First-principles data

We ran r2SCAN on r2SCAN+rVV10 geometries on a surface Al atom (bonded to 3 O, and to N of the adsorbate; 0.3 Å above the adsorbate-free surface's top heavy atom; one of 2 alike) beside reacted ZrCp(NMe2)3 (split into C6H18N3Zr (on Al and O) and C5H5 (on Al)) on bare (0001) surface of α-Al₂O₃ (adsorbate coverage of 0.73 per nm²) (remark: other products may be lower) and found that its ground-state QTAIM charge of Al is 2.46 e, its atoms-in-molecules (AIM) charge on Al with the core vacancy present and its charge counted is 2.91 e and its range of initial-state Al 2p3/2 core-level shifts among like atoms (max − min) is 0.07 eV.